Calculated properties

HoTa4C5 (space group I4/m) by DFT (PBE) → density 13.30 g/cm³, energy above competing phases 12 meV/atom, states at Fermi level 0.28 per eV per atom
AlCu2Sc (space group Fm-3m) by r2SCAN meta-GGA → density 5.66 g/cm³, energy above competing phases -34 meV/atom, cohesive energy 4.29 eV/atom, states at Fermi level 0.37 per eV per atom
ScGd2NaS5 (space group Cmcm) by DFT (PBE) → density 4.25 g/cm³, cohesive energy 4.98 eV/atom
Nb5C3Te4 (space group P-3m1) by DFT (PBE) → density 6.94 g/cm³, energy above competing phases 30 meV/atom, cohesive energy 6.19 eV/atom, states at Fermi level 0.23 per eV per atom
Re2NdSi2 (space group I4/mmm) by r2SCAN meta-GGA → density 10.75 g/cm³, energy above competing phases 106 meV/atom, states at Fermi level 0.67 per eV per atom
Sc4Be3Ge4 (space group R3m) by r2SCAN meta-GGA → density 4.56 g/cm³, cohesive energy 4.58 eV/atom, states at Fermi level 0.347 per eV per atom
UCaF5 (space group P4/mmm) by r2SCAN meta-GGA → density 7.03 g/cm³, cohesive energy 5.77 eV/atom
Th2LiN3 (space group R-3m) by r2SCAN meta-GGA → density 8.41 g/cm³, energy above competing phases 90 meV/atom, cohesive energy 6.13 eV/atom
Ti5BeTe2 (space group I4/mcm) by r2SCAN meta-GGA → density 6.19 g/cm³, cohesive energy 4.45 eV/atom, states at Fermi level 0.647 per eV per atom
SnY2ICl (space group P2/m) by r2SCAN meta-GGA → density 4.55 g/cm³, energy above competing phases 36 meV/atom, cohesive energy 4.35 eV/atom
Sr2Pd2Cd (space group Immm) by r2SCAN meta-GGA → density 6.52 g/cm³, energy above competing phases -6 meV/atom, states at Fermi level 0.44 per eV per atom
Lu2PbSe4 (space group P2/m) by r2SCAN+rVV10 → density 7.30 g/cm³, energy above competing phases 32 meV/atom, cohesive energy 4.93 eV/atom [experimental value: Lu2PbSe4 (orthorhombic, Pnma): density = 7.8206 g/cm³ (calculated from X-ray cell)]
Fe3Cu2O5 (space group C2/m) by r2SCAN+U → density 5.57 g/cm³, energy above competing phases 91 meV/atom, states at Fermi level 0.18 per eV per atom
MgB2H8 (space group P-3m1) by vdW-DF-cx → density 0.85 g/cm³, energy above competing phases 106 meV/atom [experimental value: MgB2H8 (γ, Ia-3d): density = 0.55 g/cm³]
Mg2KRbF6 (space group Fm-3m) by r2SCAN meta-GGA → density 3.68 g/cm³, energy above competing phases 3 meV/atom, cohesive energy 4.58 eV/atom
TiO2 (space group Pmmn) by r2SCAN meta-GGA → density 3.86 g/cm³, cohesive energy 6.72 eV/atom [experimental value: TiO2 (phase not stated): density = 4.25 g/cm³ (theoretical density), cohesive energy = 1913 kJ/mol, or 6.609 eV per atom (atomisation enthalpy at 298 K)]
Rb2CO3 (space group C2/c) by DFT (PBE) → density 3.36 g/cm³, energy above competing phases -351 meV/atom, cohesive energy 4.87 eV/atom [experimental value: Rb2CO3 (P21/c): density = 3.47 g/cm³]
YGdI5Br (space group P1) by r2SCAN+rVV10 → density 4.80 g/cm³, energy above competing phases 8 meV/atom, cohesive energy 3.86 eV/atom
RhCsF7 (space group R3) by r2SCAN meta-GGA → density 3.73 g/cm³, energy above competing phases 72 meV/atom, cohesive energy 3.15 eV/atom
Rh2AlFeO6 (space group P-6m2) by r2SCAN+U → density 6.17 g/cm³
SnTi2B (space group Cmcm) by r2SCAN meta-GGA → density 6.41 g/cm³, cohesive energy 5.19 eV/atom, states at Fermi level 0.668 per eV per atom
NiCdK2F6 (space group Fm-3m) by r2SCAN meta-GGA → density 4.11 g/cm³, energy above competing phases 14 meV/atom, cohesive energy 3.93 eV/atom
P2BrCl7 (space group Cm) by r2SCAN+D4 → density 2.13 g/cm³
Na5Zr2F13 (space group C2/m) by r2SCAN meta-GGA → density 3.42 g/cm³, energy above competing phases -13 meV/atom, cohesive energy 5.00 eV/atom
CoBaO2 (space group P3_121) by r2SCAN meta-GGA → density 5.73 g/cm³, energy above competing phases 13 meV/atom, cohesive energy 5.12 eV/atom
CrNiRbCl6 (space group R3) by r2SCAN+rVV10 → density 3.23 g/cm³, energy above competing phases 172 meV/atom, cohesive energy 3.39 eV/atom
CrMnGeO6 (space group C2/m) by r2SCAN+U → density 5.44 g/cm³
Lu2RbAsS2 (space group P-3m1) by r2SCAN meta-GGA → density 6.32 g/cm³, energy above competing phases 7 meV/atom, cohesive energy 4.99 eV/atom
Cd2NaKP2 (space group Pnnm) by r2SCAN meta-GGA → density 3.78 g/cm³, energy above competing phases 46 meV/atom, cohesive energy 2.23 eV/atom
perovskite-type TiAgO2F by r2SCAN meta-GGA → density 5.98 g/cm³, energy above competing phases 99 meV/atom, cohesive energy 5.20 eV/atom
Ba2YInSe5 (space group Cmc21) by DFT (PBE) → density 5.24 g/cm³, energy above competing phases -2 meV/atom, cohesive energy 4.25 eV/atom
Gd2Ni2Pb (space group Cmmm) by r2SCAN meta-GGA → density 10.01 g/cm³, energy above competing phases 28 meV/atom, cohesive energy 4.51 eV/atom, states at Fermi level 0.67 per eV per atom